Calculated properties

adsorbate-free Mo(110), adsorbed product of the step SiH2Cl2 → SiH2Cl* + Cl*, adsorption density 0.89 nm⁻² / r2SCAN on r2SCAN+rVV10 geometries (remark: the product may have lower forms) / surface work function in the presence of the adsorbate 4.73 eV
amorphous In-Ga-Zn oxide (In:Ga:Zn = 2:3:1), Ga atom (bonded to 4 O at 1.84 to 2.00 Å), defect-free, quenched sample 1 / HSE06 on r2SCAN geometries (remark: such values missed their lab check; a learned potential made the glass; the sign means little, as η is near 1) / nuclear quadrupole coupling constant C_Q of ⁷¹Ga -18.6 MHz
an isolated pair of neutral Zr and Te atoms, lowest electronic state found, relative to the separate atoms / scalar-relativistic CCSD(T) (remark: not checked against measurements) / two-body interaction energy at 1.6 Å separation 24.52 eV / two-body interaction energy at 1.8 Å separation 8.527 eV / two-body interaction energy at 2 Å separation 0.752 eV / two-body interaction energy at 2.2 Å separation -2.697 eV / two-body interaction energy at 2.4 Å separation -3.838 eV
gaseous CH2SH, name: sulfanylmethyl radical / binary-encounter-Bethe (BEB) theory on Hartree-Fock orbitals with an ωB97M-V threshold (remark: not checked against measurements) / total ionization cross section at an incident electron energy of 50 eV 6.59 Å² / total ionization cross section at an incident electron energy of 70 eV 6.78 Å² / total ionization cross section at an incident electron energy of 100 eV 6.42 Å² / total ionization cross section at an incident electron energy of 200 eV 4.89 Å² / total ionization cross section at an incident electron energy of 500 eV 2.77 Å² / total ionization cross section at an incident electron energy of 1000 eV 1.66 Å²
the reaction NH3* + O* → NH2* + OH* on Ru(10-15) precovered with 8.9 O per nm², 1.35 nm² cell / harmonic transition-state theory on RPBE//rev-vdW-DF2 (remark: the layer rearranges into a higher form than its reference, and a lower one may exist; the search may have missed a lower arrangement of the layer) / log10 k$_{fwd}$ (s⁻¹ per site, unit coverages) at 200 °C 2.4 / log10 k$_{fwd}$ (s⁻¹ per site, unit coverages) at 300 °C 4.3 / log10 k$_{fwd}$ (s⁻¹ per site, unit coverages) at 400 °C 5.7 / log10 of the site-normalized backward rate constant in s⁻¹ at unit coverages, 300 °C -0.7
oxygen vacancy occupied by one hydrogen atom in low-density amorphous InGaZnO$_{4}$ (ρ = 4.75 g/cm³), Q = +1, H coordination: 1 × Ga at 1.65 Å, 2 × Zn at 1.88, 2.14 Å, H to nearest O: 2.78 Å / DFT-r2SCAN (remark: a learned potential made the glass; this method's wavenumbers just missed their lab check) / wavenumber of the stiffest harmonic H mode 1545 cm⁻¹ / Bader atomic charge of H -0.46 e
fluorinated ($\bar{1}$11)-oriented slab of monoclinic HfO$_{2}$ with 18.3 × 10¹⁴ fluorine atoms per cm², ligand transfer F* + SiCl2(CH3)2 → Cl* + SiFCl(CH3)2, which hands Cl to a top Hf atom (originally bonded to 5 F and 3 O), surface unit cell of 1.31 nm² / transition-state theory on RPBE//r2SCAN+rVV10 (remark: r2SCAN+rVV10 missed its lab check on barriers; a lower path may exist; the starting site has a lower form; the surface is metastable, as it has a lower form) / log10(rate/s⁻¹) per free site, from the gas at 1 Torr and 150 °C -27.9 / log10(rate/s⁻¹) per free site, from the gas at 1 Torr and 250 °C -22.5 / log10(rate/s⁻¹) per free site, from the gas at 1 Torr and 350 °C -18.9
MoSi$_{2}$ (I4/mmm, tetragonal), freestanding (101) thin film (t = 0.59 nm), 6-atomic-layer slab, Si-terminated on both sides, unrelaxed spacing of 0.99 Å to the subsurface Mo layer, ordered H adlayer of 7.4 atoms/nm² on the top surface / DFT-r2SCAN / H height above the topmost atom of the film 0.86 angstrom / closest contact distance from adsorbed hydrogen to any silicon atom 1.64 angstrom / closest contact distance from adsorbed hydrogen to any molybdenum atom 1.95 angstrom
water attack on cluster-modeled GaSb (Ga(OH)$_{2}$(H$_{2}$O)-SbH$_{2}$) with Ga-Sb bond rupture in aqueous solution, hydrolytic cleavage in neat water with 3 additional explicit waters / ωB97M-V/SMD//B3LYP-D4 (remark: this method missed its lab check; the metal has fewer neighbors than in many solids, so may react far more easily than its film; the metal may hold too few waters; ωB97M-V's barriers on metals are below measured ones) / ΔE‡_elec(gas) contribution to ΔG‡ (25 °C) 157.7 kJ/mol / solvation contribution to the Gibbs free energy of activation (implicit solvent, 25 °C) -40.5 kJ/mol / zero-point correction to the Gibbs free energy barrier at 25 °C -15.8 kJ/mol / thermal enthalpy contribution to ΔG‡ at 25 °C -1.4 kJ/mol / entropic contribution (−TΔS‡) to the Gibbs free energy of activation at 25 °C 3.9 kJ/mol
SnO$_{2}$:Br (P42/mnm, 2.08% of the O sublattice, [Br] = 1.1×10²¹ cm⁻³), periodic array of neutral dopants, at the undoped r2SCAN lattice, site symmetry m, no spin-orbit coupling / TASK on r2SCAN geometries (remark: not checked against measurements; another form is close in energy, and other methods may prefer it) / Fermi level relative to the conduction band minimum of the undoped host at the same electron concentration with a jellium background 1.215 eV
Si(110) with adsorbed H covering the rest of the surface, gain peak (mostly the symmetric B-H stretch of BH2 bonded to Si) in the infrared difference spectrum (after less before, reacting groups only, field normal to the surface, 20 cm-1 line width) of the step BH3(g) → BH2* + H* (at two bonded surface atoms (bare Si and bare Si)), 1.3 nm² supercell / r2SCAN+rVV10 (remark: the product may have lower forms) / harmonic frequency 2565 cm⁻¹
the gas-phase dissociative ionization e⁻ + 2-C5F8 → CF3CF2CCCF2 + F⁺ + 2 e⁻, parent molecule: octafluoro-2-pentyne / r2SCAN-D4//ωB97X-D3(BJ) / thermochemical threshold at 0 K 22.13 eV
4H-SiC (P6$_{3}$mc, hexagonal), B at an interstitial site, total spin moment of 0 μB in the +3 charge state and 1 μB in the +2 charge state, with a metastable structure in the +2 charge state / HSE06 + one-dimensional multiphonon theory (remark: one vibration describes it poorly; the repulsion is overstated; such values missed their lab check badly, and real capture can be far faster) / direct NMP hole capture cross section, 300 K, charge state +2 1.8e-21 cm² / direct NMP hole capture cross section, 150 K, charge state +2 4.5e-23 cm² / direct NMP hole capture cross section, 450 K, charge state +2 1.3e-20 cm² / direct multiphonon rate coefficient for hole capture at room temperature into the defect with initial charge q = +2 1.6e-14 cm³/s / E$_{a}$ of the hole-capture cross-section σ$_{p}$(T) around 300 K (initial charge state q = +2) 0.13 eV
α-quartz SiO$_{2}$, Cr substituting for Si, chemical potentials referenced to the elemental phases / DFT-HSE06 (remark: a hybrid suits this metal reservoir poorly; not checked against measurements) / energy of defect formation with the Fermi level at the gap centre 3.92 eV / defect charge state q (E$_{F}$ at midgap) 0.00 e / formation energy E$_{f}$ of the defect with charge +2 for a Fermi level at the top of the valence band 2.34 eV / formation energy E$_{f}$ of the defect with charge +1 for a Fermi level at the top of the valence band 2.35 eV / formation energy E$_{f}$ of the defect with charge 0 for a Fermi level at the top of the valence band 3.92 eV / formation energy E$_{f}$ of the defect with charge -1 for a Fermi level at the top of the valence band 8.55 eV
Ir (Fm$\bar{3}$m, cubic), Ga_Ir at the (111) CTB / DFT-r2SCAN / Q$_{Bader}$(Ga), site nearest the fault plane 0.91 e / nearest-neighbor distance of Ga on the site nearest the fault plane 2.721 angstrom / Bader charge of Ga far from the fault 0.93 e / nearest-neighbor distance of Ga far from the fault 2.714 angstrom / defect relaxation volume away from the fault, in the bulk-like region -0.1 Å^3
gaseous 4-methylamino-3-penten-2-one (Hacnac), C atom (bonded to H and 2 C), isolated, in vacuum / r2SCAN ΔSCF on r2SCAN+rVV10 geometries / C 1s XPS binding energy on the vacuum scale with single-line experimental calibration 289.33 eV / C 1s XPS peak shift in binding energy, referenced to C with 4 bonded H neighbours in CH$_{4}$ vapour -1.51 eV / initial-state part of BE(C 1s) − BE(1s of C bonded to 4 H in CH$_{4}$ gas) -0.08 eV / C 1s BE shift due to final-state effects, referenced to C with 4 bonded H neighbors in CH$_{4}$ vapor -1.43 eV
clean m-ZrO$_{2}$($\bar{1}$11), etch step (*F)3(*O)2(*OH)ZrF → the surface without it + ZrF4(g) (ZrF4 leaving; once the site has reacted with 4 HF), surface unit cell of 1.33 nm² / ωB97M-V//r2SCAN+rVV10 (remark: not checked against measurements) / reaction energy to the separated products 4.32 eV
t-Hf$_{0.5}$Zr$_{0.5}$O$_{2}$:Sr (P42/nmc) with 6.25% Sr on the cation sublattice and 3.12% charge-compensating V_O on the O sublattice, in-plane lattice fixed to the polar phase's (001) plane at -2% biaxial strain, most stable orientation of this phase, one Hf$_{15}$Zr$_{15}$Sr$_{2}$O$_{62}$ special quasirandom structure / DFT (LDA) (remark: not checked against measurements; the tetragonal cell is distorted, and is tetragonal only on average) / tr(ε$_{∞}$)/3 5.23
reaction AlH2(CH3CH(CH3)O)* → AlH(CH3CH(CH3)O)* + H* on Al-terminated γ-TiAl(110) / harmonic transition-state theory on optB88-vdW//rev-vdW-DF2 (remark: the same calculation in rev-vdW-DF2 missed its lab check on barriers; the saddle has no imaginary mode on a rigid slab) / log10 of the rate constant of the forward reaction in s⁻¹ at 200 °C 12.2 / log10 of the rate constant of the forward reaction in s⁻¹ at 300 °C 12.3 / log10 of the rate constant of the forward reaction in s⁻¹ at 400 °C 12.3 / log10 of the site-normalized backward rate constant in s⁻¹ at unit coverages, 300 °C 8.4 / base-10 logarithm of the reactive sticking coefficient at 300 °C 0.0
gas-phase dissociative ionization e⁻ + Zn(OH)(dmap) → Zn(OH)⁺ + dmap + 2 e⁻, dmap: 1-dimethylamino-2-propoxo / PBE0-D3(BJ)//ωB97X-D3(BJ) (remark: not checked against measurements) / thermochemical threshold at 0 K 12.70 eV
reaction CHC* → C2* + H* on Si-terminated ZrSi2(021) (axes c < a < b) / harmonic transition-state theory on r2SCAN+rVV10//rev-vdW-DF2 (remark: the same calculation in rev-vdW-DF2 missed its lab check on barriers) / log10 of the rate constant of the forward reaction in s⁻¹ at 200 °C 1.0 / log10 of the rate constant of the forward reaction in s⁻¹ at 300 °C 3.1 / log10 of the rate constant of the forward reaction in s⁻¹ at 400 °C 4.7 / log10 of the site-normalized backward rate constant in s⁻¹ at unit coverages, 300 °C 0.5
amorphous indium gallium oxide with an atomic In:Ga ratio of 3:1, Ga atom (bonded to 4 O; 2.95 Å from the defect) at interstitial H (charge +1; as a hydroxyl; nearest metals In at 2.7 Å, In at 2.8 Å, In at 2.8 Å, Ga at 3.0 Å and In at 3.2 Å) / HSE06 on r2SCAN geometries (remark: such values missed their lab check; a learned potential made the glass; includes a lasting rearrangement of the glass) / nuclear quadrupole coupling constant C_Q of ⁷¹Ga 18.3 MHz
surface decomposition of SiHBr* to SiBr* + H* on the Si termination of NbSi$_{2}$(10$\bar{1}$2) / r2SCAN+rVV10//rev-vdW-DF2 (remark: not checked against measurements) / reaction energy for separately adsorbed reactants and products -0.53 eV
α-Al2O3 (R-3c), Si on Al's site next to a vacancy of O, charge -2, spin 1/2, about C1 symmetry, nucleus: O with 4 Al at 1.87 to 1.94 Å, 3.36 Å from the atom with the most spin / DD-PBE0 on HSE06 geometries (remark: the sign means little, as η is near 1) / quadrupolar coupling constant χ of oxygen-17 2.29 MHz